Computed values

Ni10H in P4/m; r²SCAN; net spin moment: 0.6 μ_B/atom
HfPt5 in F-43m; r²SCAN; net spin moment: 0.0 μ_B/atom
CsRu2O5F in Imma; r²SCAN; net spin moment: 0.0 μ_B/atom
Sr2FeRhO6 in I4/mmm; r²SCAN; net spin moment: 0.6 μ_B/atom
Li2CoF4 in Imma; r2SCAN+U; net spin moment: 0.0 μ_B/atom
T′-Sm2CuO4 in I4/mmm; r²SCAN (remark: 4f moments left out); net spin moment: 0.0 μ_B/atom
CuInBr4 in I-4; GGA-PBE; net spin moment: 0.0 μ_B/atom
Sc2Sb3Te3I9 in P31m; r2SCAN+rVV10; net spin moment: 0.0 μ_B/atom
LaHg2 in P6/mmm; r²SCAN; net spin moment: 0.1 μ_B/atom
Ba3In2W2O12 in P-4m2; r²SCAN; net spin moment: 0.0 μ_B/atom
Hf3N4 in Cmc21; GGA-PBE; net spin moment: 0.0 μ_B/atom
NaMgVO4 in Pc; r²SCAN; net spin moment: 0.0 μ_B/atom
Rb34Sr7S24 in P1; r²SCAN; net spin moment: 0.0 μ_B/atom
LaAuAs2 in P4/nmm; r²SCAN; net spin moment: 0.0 μ_B/atom
copper manganite in R-3m; r²SCAN; net spin moment: 0.3 μ_B/atom
CsNaGeF6 in P63mc; r2SCANh; net spin moment: 0.0 μ_B/atom
Gd3Sn in Pm-3m; r²SCAN; net spin moment: 6.0 μ_B/atom
ThUSb4 in P4mm; r2SCAN+rVV10; net spin moment: 0.0 μ_B/atom
Cu2IO6 in P21212; r²SCAN; net spin moment: 0.1 μ_B/atom
K13Fe4O17 in P1; r2SCAN+U (remark: the magnetic order is undecided); net spin moment: 0.1 μ_B/atom
Cs2NaScI6 in Fm-3m; r2SCAN+rVV10; net spin moment: 0.0 μ_B/atom
V2Co3RhGa2 in P-4m2; GGA-PBE; net spin moment: 0.5 μ_B/atom
Bi2CoFeO6 in P4mm; HSE; net spin moment: 0.1 μ_B/atom
wurtzite-derived Zn2SbN3 in Cmc21; r²SCAN; net spin moment: 0.0 μ_B/atom